Computed values

Compound	Symmetry	System	Functional	Remark	Result	measured
YSc2As3	I4/mmm	on the lattice of YSc2Sb3	PET-OMAD-S (machine-learned potential)	-	Hill shear modulus 32.16 GPa; Young's modulus E in the Hill approximation 74.37 GPa; elastic tensor component C11 82.22 GPa; elastic tensor component C12 9.86 GPa; elastic tensor component C13 17.86 GPa; elastic tensor component C33 69.01 GPa	-
Ag2ZnSnS4	P-42c	-	r2SCAN	-	D_calc 4.779 g cm⁻³; mean nearest-neighbour distance 2.411 Å; cell length a 5.803 Å; c 10.90 Å; mean distance d_avg of the 4 nearest atoms from the Ag site 2.541 Å	Ag2ZnSnS4 (pirquitasite, I-4): density = 4.822 g/cm³ (X-ray density, natural mineral)
Ni9AuSn2	#123	-	r2SCAN	doubtful: it includes the strain energy of another functional's geometry	ΔHf 0.0 eV/atom	-
Zr3InN	#221	uniaxial strain ε = -2% along [001]	AM05	-	mean atomic volume 18 Å^3/atom	-
Ag4PtCu3	#12	-	PBEsol	-	density of states within about 0.2 eV of the Fermi energy 0.269 states/eV per atom	-
COTe	#160	external pressure of 1 GPa	rVV10	without LO-TO splitting	highest Γ-point phonon frequency 1868 cm^-1	-
WMo4Si3	#140	-	PBEsol	-	density of states within about 0.4 eV of the Fermi energy 0.655 states/eV per atom	-
RaCrS2	#129	-	HSE06	doubtful	theoretical band gap Eg 0.9 eV	-
NdNi2Al5	#71	-	PBEsol	-	net magnetic moment μ 0.4 Bohr magnetons per atom	-
ThSi2-type YSi2	#141	-	HSE06	-	density of states within about 0.2 eV of the Fermi energy 0.271 states/eV per atom	-
KSrSb	#194	-	HSE06	-	ΔHf -0.9 eV/atom	-
TaNbO	#99	-	r²SCAN+D3(BJ)	-	ΔHf -1.2 eV/atom	-
La2NiCu	#11	-	OFR2	-	density of states within about 0.2 eV of the Fermi energy 0.944 states/eV per atom	-
LaRuZn	#189	-	optB86b-vdW	-	density of states within about 0.2 eV of the Fermi energy 0.599 states/eV per atom	-
PbZn3Te4	#121	-	HSE06	-	mean atomic volume 33 Å^3/atom	-
ReWSe4	#164	-	LDA+SOC	-	density of states within about 0.4 eV of the Fermi energy 0.482 states/eV per atom	-